Formula	Space group	Case	Method	Result
Ba₇CaO₈₈Ta₃₂	P312, no. 149	-	HSE06 hybrid DFT	computed band gap with SOC 4.80 eV
AlLiMgPt	P4/nmm, no. 129	-	r2SCAN meta-GGA	B_0 96 GPa
MnGe2Se4	C2/m	-	r2SCAN+U+rVV10	B_0 25 GPa
BaNb₇O₉	P4/mmm, no. 123	neutral V_{O} center, O-rich conditions	r2SCAN meta-GGA	defect formation enthalpy ΔH_f 5.54 eV
calcium-ferrite-type CaGa2O4	Pnma	Na on Ca's site	the study of a defect in HSE06 (with r2SCAN's lattice and size correction)	donor ionisation energy E_C − E_D calculated with HSE06 3.84 eV; HSE06 acceptor ionisation energy of the defect, measured from the top of the valence band 1.25 eV; min(E_T − E_V, E_C − E_T) for the deepest defect level in HSE06 1.25 eV
HfPbSe₄Tl₂	C2/c, no. 15	-	G0W0@r2SCAN (with r2SCAN's spin-orbit coupling added)	computed smallest direct gap from G0W0 with spin-orbit coupling 2.10 eV; computed direct QP gap minus fundamental QP gap (G_0W_0, SOC included) 1.04 eV
GeAs2Te4	R3m	(10-14) surface	r2SCAN+D4	specific surface energy 0.37 J m-2
Al₂GaN₃	Cmc2₁, no. 36	-	HSE06 hybrid DFT	volume 10.7 Å^3/atom
DyScTe	P4/nmm	(101) surface	r2SCAN meta-GGA	specific surface energy 0.96 J m-2
As₂Bi₄Cd₃	P-1, no. 2	(10-1) face	r2SCAN+rVV10	specific surface energy 0.46 J m-2
RaSr(O2)2	C2/m	-	r2SCAN+rVV10	B_0 80 GPa
CdMg₂S₃	C2/m, no. 12	-	r2SCAN+rVV10	volume 18.3 Å^3/atom
Ge₄Se₆Si	Cc, no. 9	(10-1) face	r2SCAN+rVV10	specific surface energy 0.24 J m-2
MgPPt₅	P4/mmm, no. 123	(113) face	r2SCAN meta-GGA	workfunction 5.14 eV
MgInGaS4	I-4	-	r2SCAN+rVV10	volume 23.1 Å^3/atom
MgHg4Te5	I-4m2	-	r2SCAN meta-GGA	ion-clamped dielectric constant (r²SCAN) 12.90
Hf2Ti3N4	P-3m1	-	r2SCAN meta-GGA	formation energy from the elements -1.73 eV per atom
KBaPS4	Pnma	-	r2SCAN meta-GGA	volumetric mass density 2.80 g/cc; decomposition energy (negative if stable) -13 meV/atom; cohesive energy of the solid 3.98 eV per atom
orthorhombic CaO₃Ti	-	(001) face	r2SCAN meta-GGA	VBM depth below vacuum 6.40 eV
Rb2BaCl6	P-1	-	r2SCAN+rVV10	volumetric mass density 3.10 g/cc; decomposition energy (negative if stable) 39 meV/atom; cohesive energy of the solid 3.36 eV per atom
AsClF₃K	Pbca, no. 61	-	G0W0 with spin-orbit coupling	computed band gap E_g 7.97 eV
InTeTm₂	R-3m, no. 166	(10-14) face	r2SCAN meta-GGA	workfunction 3.82 eV
Ag₂Mo₂O₇	P-1, no. 2	(1-11) face	r2SCAN meta-GGA	specific surface energy 0.37 J m-2
Ta6MoFe	Pm-3	-	r2SCAN meta-GGA	maximum on-site magnetic moment 2.56 μ_B; μ_0M_s 0.00 T; modulus of the electron spin polarization P(E_F) 0.00 %; energy advantage of parallel spin alignment over the best alternative arrangement -184 meV per magnetic atom